Simulation summary

With rev-vdW-DF2, we obtain for Al(C2H5)2Br on the γ-TiAl(110) surface terminated by Al (remark: some starts fell apart, so it may be short-lived) a C-C bond length within the adsorbate of 1.53 Å. Calculations on Co(CH3N(CH2)CH2CH2N(CH3)CH3)* on Si-terminated CoSi2(111) with rev-vdW-DF2 yield a C-C bond length within the adsorbate of 1.53 Å. Calculations on CH3CH2CH3 adsorbed on Ni/Si-terminated NiSi(111) with rev-vdW-DF2 yield a C-C bond length within the adsorbate of 1.53 Å.